Simulation summary

triclinic SrY$_{2}$Si$_{3}$O$_{10}$ (P-1, no. 2) by r²SCAN + SOC -> valence spin splitting 0.00 meV, valence spin splitting coefficient α 0.00 eV Å, conduction spin splitting 0.00 meV, conduction spin splitting coefficient α 0.00 eV Å
monoclinic Sr$_{4}$AsPCl$_{2}$ (P2/m, no. 10) by r²SCAN + SOC -> valence spin splitting 0.00 meV, valence spin splitting coefficient α 0.00 eV Å, conduction spin splitting 0.00 meV, conduction spin splitting coefficient α 0.00 eV Å
orthorhombic Zn$_{2}$(OH)$_{3}$Cl (Pnma, no. 62) by r²SCAN + SOC -> valence spin splitting 0.00 meV, valence spin splitting coefficient α 0.00 eV Å, conduction spin splitting 0.00 meV, conduction spin splitting coefficient α 0.00 eV Å
triclinic silver dimolybdate (Ag$_{2}$Mo$_{2}$O$_{7}$) (P-1, no. 2) by r²SCAN + SOC -> valence spin splitting 0.00 meV, valence spin splitting coefficient α 0.00 eV Å, conduction spin splitting 0.00 meV, conduction spin splitting coefficient α 0.00 eV Å
orthorhombic CsN$_{2}$H$_{5}$S$_{2}$O$_{6}$ (P2$_{1}$2$_{1}$2$_{1}$, no. 19) by r²SCAN + SOC -> valence spin splitting 0.00 meV, conduction spin splitting 0.00 meV
CsGaSe3 (P21/c) by r²SCAN + SOC -> valence spin splitting 0.00 meV, valence spin splitting coefficient α 0.00 eV Å, conduction spin splitting 0.00 meV, conduction spin splitting coefficient α 0.00 eV Å
cubic Cs$_{2}$KAsBr$_{6}$ (Fm-3m, no. 225) by r²SCAN + SOC -> valence spin splitting 0.00 meV, valence spin splitting coefficient α 0.00 eV Å, conduction spin splitting 0.00 meV, conduction spin splitting coefficient α 0.00 eV Å
RbKCdO2 (I4mm) by r²SCAN + SOC -> valence spin splitting 0.00 meV, conduction spin splitting 0.00 meV
monoclinic potassium sulfide KS$_{3}$ (P2$_{1}$/c, no. 14) by r²SCAN + SOC -> valence spin splitting 0.00 meV, valence spin splitting coefficient α 0.00 eV Å, conduction spin splitting 0.00 meV, conduction spin splitting coefficient α 0.00 eV Å
monoclinic ethylenediammonium tetrachlorocadmate (C$_{2}$H$_{10}$CdCl$_{4}$N$_{2}$) (P2$_{1}$/c, no. 14) by r²SCAN + SOC -> valence spin splitting 0.00 meV, valence spin splitting coefficient α 0.00 eV Å, conduction spin splitting 0.00 meV, conduction spin splitting coefficient α 0.00 eV Å
monoclinic potassium mercury tin sulfide K$_{2}$HgSnS$_{4}$ (C2, no. 5) by r²SCAN + SOC -> valence spin splitting 0.00 meV, valence spin splitting coefficient α 0.06 eV Å, conduction spin splitting 0.00 meV
CaCuSF (P4/nmm) by r²SCAN + SOC -> valence spin splitting 0.00 meV, valence spin splitting coefficient α 0.00 eV Å, conduction spin splitting 0.00 meV, conduction spin splitting coefficient α 0.00 eV Å
monoclinic potassium thallium gallium iodide KTlGa$_{2}$I$_{4}$ (P2/m, no. 10) by r²SCAN + SOC -> valence spin splitting 0.00 meV, valence spin splitting coefficient α 0.00 eV Å, conduction spin splitting 0.00 meV, conduction spin splitting coefficient α 0.00 eV Å
nordenskiöldine (CaSn(BO$_{3}$)$_{2}$) by r²SCAN + SOC -> valence spin splitting 0.00 meV, valence spin splitting coefficient α 0.00 eV Å, conduction spin splitting 0.00 meV, conduction spin splitting coefficient α 0.00 eV Å
orthorhombic Cs$_{2}$BeGeO$_{4}$ (Fddd, no. 70) by r²SCAN + SOC -> valence spin splitting 0.00 meV, valence spin splitting coefficient α 0.00 eV Å, conduction spin splitting 0.00 meV, conduction spin splitting coefficient α 0.00 eV Å
cubic caesium cadmium bromide by r²SCAN + SOC -> valence spin splitting 0.00 meV, valence spin splitting coefficient α 0.00 eV Å, conduction spin splitting 0.00 meV, conduction spin splitting coefficient α 0.00 eV Å